DFT results

a Ga vacancy near the interface of Al2O3 on As-terminated In0.5Ga0.5As(001), 5.4 Å into the In0.5Ga0.5As from interface 2, the lower As-terminated (001) face of In0.5Ga0.5As against Al2O3, at a site bonded to 4 As by HISS (remark: one site in one model; the defect moves or rebonds away from this site; includes a wider rearrangement of the stack; the same calculation in HSE06 missed its lab check) → effective correlation energy U_eff at charge state -1 0.72 eV, effective correlation energy U_eff at charge state -2 -0.23 eV
C-site vacancy in the interface region of SiO2 on a 4H-SiC(1-100) substrate, 1.2 Å into the 4H-SiC from interface 2, at a site bonded to 4 Si by TASK (remark: one site in one model; not converged with the cell's size; the same calculation in HSE06 missed its lab check) → effective correlation energy U_eff at charge state +1 -0.52 eV
N on O's site in amorphous Ga-Zn oxide (Ga:Zn = 1:1), at an O site originally bonded to Ga at 1.85 Å, Ga at 1.86 Å, Ga at 1.87 Å by HSE06 (relaxed in HSE06) (remark: a learned potential made the glass; not checked against measurements, and a related check on crystals missed; one site in one model) → U_eff 0.18 eV
interstitial H near the HfO2/GaN(0001) interface, 1.3 Å into the amorphous HfO2 from interface 1, the Ga face, (0001), of GaN against HfO2, bonded to 1 O at charge +1, bonded to 2 Hf at charge -1 by DFT-HSE06 (remark: one site in one model; includes a wider rearrangement of the stack; the H stays a proton, with its electrons on the stack's own atoms; not converged with the cell's size; this method missed its lab check) → effective correlation energy U_eff at charge state 0 -2.23 eV
O interstitial in 1:3:6 (In:Ga:Zn) amorphous In-Ga-Zn oxide, at a site where it rests at charge 0 as a peroxide ion, with O bonded to Zn at 1.96 Å, Zn at 1.98 Å, and O bonded to Zn at 2.01 Å, Zn at 2.07 Å by DFT-HSE06 (remark: a learned potential made the glass; not checked against measurements, and a related check on crystals missed; a single hole may be bound too weakly; one site in one model; includes a lasting rearrangement of the glass) → U_eff -0.75 eV
interstitial O near the interface of SiO2 on Si0.75Ge0.25(110) strained to Si, 3.3 Å into the amorphous SiO2 from interface 1, bonded to 2 Si at charge 0, bonded to 2 Si at charge -2 by TASK (remark: one site in one model; its rebonding leaves an atom further out short of a bond; not converged with the cell's size; the same calculation in HSE06 missed its lab check) → effective correlation energy U_eff at charge state -1 0.63 eV
near-interfacial O vacancy in the Al2O3/GaAs(001) heterostructure (As-terminated substrate), 2.5 Å into the amorphous Al2O3 from interface 1, the upper As-terminated (001) face of GaAs against Al2O3, at a site bonded to 3 Al by TASK (remark: one site in one model; a lower structure may be missing; the same calculation in HSE06 missed its lab check) → effective correlation energy U_eff at charge state +1 -0.28 eV
self-trapped holes (a peroxide at charge +2) in amorphous In-Ga-Zn oxide (In:Ga:Zn = 4:1:1), on atoms within a few Å of an O site at the top of the valence band, originally bonded to Ga at 1.83 Å, Zn at 1.94 Å, Zn at 2.10 Å, In at 2.17 Å by DFT-r2SCAN (remark: a learned potential made the glass; not checked against measurements, and a related check on crystals missed; a single hole may be bound too weakly; one site in one model; the holes would rather be in the valence band) → U_eff -0.33 eV
V_Ge near the SiO2/Ge(001) interface, 2.0 Å into the Ge from interface 1, at a site bonded to 4 Ge by DFT-HSE06 (remark: one site in one model; not converged with the cell's size; this method missed its lab check) → effective correlation energy U_eff at charge state -1 -0.05 eV, effective correlation energy U_eff at charge state -2 0.94 eV, effective correlation energy U_eff at charge state -3 0.12 eV